We ran r2SCAN+rVV10//rev-vdW-DF2 on the conversion of adsorbed N2H4 and adsorbed oxygen into adsorbed NH2NH and adsorbed OH on Mo(111) (remark: the same calculation in rev-vdW-DF2 missed its lab check) and found that its activation barrier from reactants adsorbed at infinite separation is 0.08 eV.

We ran r2SCAN+rVV10//rev-vdW-DF2 on the conversion of adsorbed CH3C and adsorbed oxygen into adsorbed CH2C and adsorbed OH on Ru(10-11) (remark: the same calculation in rev-vdW-DF2 missed its lab check) and found that its activation barrier from reactants adsorbed at infinite separation is 1.55 eV.